Calculated properties

Calculations on perovskite SrZrO3 with 1 La and 1 K for Sr per 8 formula units (lowest arrangement found, stress-free, space group Pm) with r2SCAN+rVV10 (remark: not checked against measurements) yield a mean bond length of Sr of 2.677 Å, a shortest bond of Sr of 2.498 Å, an effective coordination number of Sr of 7.9, a largest displacement of Sr from its ideal site of 0.22 Å, a mean bond length of La of 2.571 Å and a shortest bond of La of 2.433 Å.
With r²SCAN, we obtain for an O atom (bonded to 2 In and 2 Ga; 2.84 Å from the defect) at an O vacancy holding one H (charge +1; as H on metal; the missing O was bonded to 1 In and 2 Ga; nearest metals Ga at 1.9 Å, In at 2.1 Å, Ga at 2.4 Å, Zn at 2.8 Å and In at 3.6 Å) in amorphous InGaZnO_x (In/Ga/Zn molar ratio 1/2/1) (remark: such values missed their lab check; a learned potential made the glass) a quadrupole coupling C_Q of ¹⁷O of -2.32 MHz and a field-gradient asymmetry η of 0.56.
Calculations on V_O-N_O in rhombohedral lanthanum aluminate (charge +1, atom: N with 2 Al at 1.86 to 1.95 Å and 4 La at 2.56 to 2.75 Å, part of the defect) with PBEsol ΔSCF on r2SCAN geometries (remark: such values missed their lab check) yield a core-level N 1s binding-energy shift (relative to N on O's site at charge -1) of 0.56 eV.
With G0W0@ωB97X-D3(BJ)//ωB97X-D3(BJ), we obtain for gaseous Co(acac)(C4H6) (name: (acetylacetonato)(butadiene)cobalt) (remark: not checked against measurements; spin-contaminated) a binding energy of occupied level 19 (counted from the highest, with levels of like energy grouped) of 13.0 eV, a binding energy of occupied level 20 (counted from the highest, with levels of like energy grouped) of 13.0 eV, a binding energy of occupied level 21 (counted from the highest, with levels of like energy grouped) of 13.1 eV, a binding energy of occupied level 22 (counted from the highest, with levels of like energy grouped) of 13.5 eV, a binding energy of occupied level 23 (counted from the highest, with levels of like energy grouped) of 13.5 eV and a binding energy of occupied level 24 (counted from the highest, with levels of like energy grouped) of 14.0 eV.
Calculations on a Sb atom (in C6H18Cl2GeSbSi2; bonded to Ge and 2 Si) of the adsorbed product of the step O-GeCl3* + Sb(SiMe3)3 → O-GeCl2(Sb(SiMe3)2)* + SiMe3Cl (earlier: GeCl4 binds at O-H and loses Cl as HCl) on α-cristobalite SiO2(101) surface with 4.9 single silanol groups per nm² (coverage 0.61 per nm²) with r2SCAN+rVV10 (remark: the product may have lower forms) yield a bond length Sb-Ge of 2.59 Å, a shortest bond length Sb-Si of 2.61 Å, a longest bond length Sb-Si of 2.62 Å and a height above the adsorbate-free surface's top heavy atom of 1.4 Å.
Calculations on an O atom (bonded to 1 Ga and 2 Zn; 2.85 Å from the defect) at interstitial H (charge -1; as H on metal; nearest metals Ga at 1.6 Å, Ga at 2.4 Å, Zn at 3.0 Å, Zn at 3.2 Å and Zn at 3.3 Å) in amorphous gallium-zinc oxide (1:2 Ga:Zn) with r²SCAN (remark: such values missed their lab check; a learned potential made the glass; usually not the lowest form at this charge; includes a lasting rearrangement of the glass; the sign means little, as η is near 1) yield a quadrupole coupling C_Q of ¹⁷O of 4.80 MHz and a field-gradient asymmetry η of 0.97.
With DD-PBE0 on HSE06 geometries, we obtain for Mg on Hf's site next to Mg on Hf's site in HfO2 (Pca21) (charge -1, spin 1/2, about C1 symmetry, nucleus: O with 1 O at 1.33 Å, 1 Mg at 2.06 Å and 1 Hf at 2.30 Å, with the most spin) (remark: this charge is never the stable one; the electron may be partly the host's own; the sign means little, as η is near 1) a quadrupole coupling eQVzz/h of ¹⁷O of 13.7 MHz.
Calculations on the reaction Mn* + Cl* + CH3OH(g) → Mn(OCH3)* + HCl(g) at a top Mn atom (originally bonded to 5 Cl) on MnCl2(10-14) (1.58 nm² cell) with RPBE//r2SCAN+rVV10 (remark: not checked against measurements) yield a reaction energy of the ligand's uptake of 0.61 eV.
Calculations on the gas-phase reaction [Mg(OMe)2]2 → 2 Mg(OMe)2 with PBE0-D3(BJ) (remark: not checked against measurements) yield a reaction entropy at 298 K and 1 bar of 146 J/(mol K).
With PBEsol ΔSCF on r2SCAN+rVV10 geometries, we obtain for a C atom (bonded to 2 F and C; one of 2 alike) of intact adsorbed hexafluorobutadiene on bare anatase TiO2(101) (coverage 0.86 per nm²) (remark: its lab check passed, but had no case like this; at best metastable, as a reacted form is lower; less sure, as electrons probably drifted into a level that the hole pulls down) a core-level C 1s binding energy (from the vacuum level of the adsorbate-free surface, calibrated to one measured line) of 295.63 eV.
Calculations on the band of the Hf-N stretch of N bonded to two C and Hf (mixed with the rock of CH3 bonded to N; one mode per cell) at the reacting site after the step Hf(NMe2)4 → Hf(NMe2)3* + NMe2* on bare GaN(10-10) (1.0 nm² cell) with rev-vdW-DF2 (remark: not checked against measurements; the product may have lower forms) yield an infrared intensity (per cell, field normal to the surface) of 17 km/mol.
Calculations on Co/1H-MoSe2 free-standing monolayer with a four-Se vacancy cluster made of two adjacent empty columns (one Co atom) with r2SCAN+rVV10 (remark: this method missed its lab check; the path didn't fully converge) yield an energy relative to the free atom (at the transition state for passing through) of -3.37 eV, an energy relative to bulk Co (at the transition state for passing through) of 1.53 eV and an energy relative to an adatom on the pristine sheet (at the transition state for passing through) of -1.36 eV.
With HISS, we obtain for the point defect P_Al in aluminum nitride (AlN) (net spin 0 μB at charge 0 and 1 μB at charge -1) (remark: one charge is never the lowest (negative U)) a mass-weighted displacement ΔQ between the charge states (0/-1) of 3.34 amu^½ Å and a largest displacement of an atom between the charge states (0/-1) of 0.50 Å.
With rev-vdW-DF2, we obtain for SiH3CH3(ads) on Si-terminated t-MoSi2(112) (Mo precoverage = 19.4 nm⁻²) (1.24 nm² cell) (remark: this method missed its lab check on clean surfaces; an adsorbed state may be short-lived; it may split as it lands; it binds differently on the clean surface) a change in adsorption energy from the clean surface (positive if weaker) of -1.83 eV.
With r2SCAN ΔSCF, we obtain for a random atom in amorphous In-Zn oxide (In:Zn = 1:3) (defect-free) (remark: not checked against measurements; a learned potential made the glass) a core-level In 3d binding-energy shift (relative to its element's mean in the defect-free film, mean over 14 sites) of 0.02 eV, a core-level In 3d binding-energy shift (relative to its element's mean in the defect-free film, lowest of 14 sites) of -0.28 eV, a core-level In 3d binding-energy shift (relative to its element's mean in the defect-free film, highest of 14 sites) of 0.42 eV, a scatter (1σ) of the core-level In 3d binding-energy shift (over 14 sites) of 0.19 eV, a core-level In 3d binding-energy shift (relative to its element's mean in the defect-free film, mean over the 5 sites where it's bonded to 5 O) of -0.03 eV and a core-level In 3d binding-energy shift (relative to its element's mean in the defect-free film, mean over the 9 sites where it's bonded to 6 O) of 0.05 eV.
Calculations on an O atom (bonded to 2 In and 1 Ga; 2.83 Å from the defect) at an O vacancy holding one H (charge +1; as H on metal; the missing O was bonded to 3 In and 1 Ga; nearest metals Ga at 1.9 Å, In at 2.3 Å, In at 2.5 Å, In at 2.8 Å and In at 3.5 Å) in amorphous InGaZnO_x (In/Ga/Zn molar ratio 10/1/1) with r²SCAN (remark: such values missed their lab check; a learned potential made the glass) yield a quadrupole coupling C_Q of ¹⁷O of -3.29 MHz and a field-gradient asymmetry η of 0.78.
Calculations on Ar randomly substituted for Al in nickel monoaluminide (NiAl) (Pm-3m, no. 221) (2.8 per 100 lattice sites, or 6% of the Al sites) with GGA-PBEsol (remark: many defects may have changed form on relaxing) yield a density of 5.95 g/cm³ and a volume change from the perfect crystal with as many sites (uncertain by 0.5 points or more) of 3.3 %.
Calculations on Si_In-P_In in indium phosphide (InP) (charge +2, spin 1/2, about Cs symmetry, nucleus: P with 3 P at 2.24 to 2.25 Å, part of the defect, 2.8 Å from the atom with the most spin) with DD-PBE0 on HSE06 geometries (remark: the isotropic part lacks core polarization) yield an isotropic ³¹P hyperfine coupling a of 1511 MHz and an axial ³¹P hyperfine coupling b (A∥ = a + 2b) of 61.6 MHz.
Calculations on an O atom (bonded to 2 In and 2 Ga; 2.88 Å from the defect) at an O vacancy (charge +2; the missing O was bonded to 3 Ga; nearest metals Ga at 2.0 Å, Ga at 2.2 Å, Ga at 2.3 Å, Ga at 3.2 Å and In at 3.5 Å) in amorphous indium-gallium oxide (1:1 In:Ga) with r²SCAN (remark: not checked against measurements; a learned potential made the glass; without the cell's charged background, about 0.2 eV higher per unit of positive charge; with the core hole its sign may differ) yield an initial-state O 1s binding-energy shift (relative to its element's mean in the defect-free film) of 0.49 eV and an initial-state O 1s binding-energy shift (relative to the same atom without the defect) of 0.29 eV.
With LAK on r2SCAN geometries, we obtain for a Zn atom (bonded to 4 O; 2.93 Å from the defect) at interstitial H (charge -1; as H on metal; nearest metals In at 1.8 Å, Zn at 1.9 Å, In at 2.8 Å, Zn at 2.9 Å and In at 2.9 Å) in amorphous indium-zinc oxide (5:1 In:Zn) (remark: such values missed their lab check; a learned potential made the glass; usually not the lowest form at this charge; the sign means little, as η is near 1) a quadrupole coupling C_Q of ⁶⁷Zn of 23.0 MHz.
Calculations on the adsorbed product of the step O-InMe2* + H2O → O-InMe(OH)* + CH4 (earlier: InMe3 binds at O-H and loses Me as CH4) on OH-terminated bixbyite In2O3(111) with a bridging OH density of 3.4 nm⁻² (coverage 0.56 per nm²) with r2SCAN on r2SCAN+rVV10 geometries (remark: the product may have lower forms) yield a shift of the vacuum level by the adsorbate (relative to the adsorbate-free surface) of 0.12 eV.
With r2SCAN+rVV10//rev-vdW-DF2, we obtain for the reaction (Cp)* → CHCHCHCHCH* on Al/Ru-terminated RuAl(110) (remark: not checked against measurements; the slab's lower magnetic state isn't used) a reaction energy (each species adsorbed separately) of 0.13 eV.
With r2SCAN+rVV10, we obtain for a single Hf adatom at a close-packed step of Ni(100) (remark: this method missed its lab check on metal adatoms; the adatom is metastable, as it's lower once it enters or rearranges the surface) an adsorption energy at the step's foot, from the free atom (negative if bound) of -7.631 eV.
With RPBE//rev-vdW-DF2, we obtain for the surface reaction cyclo[C(CH3)(SiI2)CHCHCHCH]* → (MeCp)* + SiI2* on the Sc/Si-terminated ScSi(010) slab, axes labelled so that c < a < b (remark: a pose with a barely broken bond is lower; the path may rise further; only an estimate, as no saddle converged; a reactant or product has no intact minimum; further bonds break past the saddle) an activation barrier from the adsorbed reactant of 0.63 eV.